At the DFT (r2SCAN) level, CoSc<sub>2</sub>As<sub>2</sub> (space group P6<sub>3</sub>/mmc) shows a distance between the nearest cobalt and arsenic atoms of 2.34 Å and a distance between the nearest scandium and arsenic atoms of 2.75 Å.

According to r²SCAN+rVV10, C7H3Cl2NO (space group P-1) has an electron occupation of the 2p subshell per nitrogen atom of 3.5, a barycentre of the filled part of the N 2p band referenced to the valence band edge E<sub>v</sub> of -3.56 eV, an electron occupation of the 3p subshell per chlorine atom of 5.0 and a barycentre of the filled part of the Cl 3p band referenced to the valence band edge E<sub>v</sub> of -3.31 eV.

According to DFT (r2SCAN), CuNi<sub>3</sub>Y<sub>2</sub>P<sub>4</sub> (space group P-4m2) has a formation enthalpy of -0.99 eV/atom.

According to r²SCAN+rVV10, C<sub>7</sub>H<sub>5</sub>BrO<sub>2</sub> (space group C2/c) has a distance to the convex hull of 227 meV/atom, a cohesion energy of 5.12 eV/atom and a density of 2.09 g/cc.

According to DFT (r2SCAN), AgPt<sub>5</sub>Y<sub>6</sub> (space group Immm) has a ρλ product along the least favorable axis of 13.9 ×10⁻¹⁶ Ω m².

According to r²SCAN+rVV10, VHfSe<sub>4</sub> (space group C2/m) has a DOS(E<sub>F</sub>) of 0.25 per eV per atom.

According to r²SCAN+rVV10, ZnC<sub>2</sub>O<sub>4</sub>·4H<sub>2</sub>O (space group P3<sub>1</sub>21) has a distance to the convex hull of 41 meV/atom, a cohesion energy of 4.25 eV/atom and a density of 2.11 g/cc.

According to DFT (r2SCAN), RhBi<sub>2</sub>S<sub>4</sub> (space group C2/m) has an avg. Bader charge (Bi) of 1.27 e, an avg. Bader charge (Rh) of 0.53 e and an avg. Bader charge (S) of -0.77 e.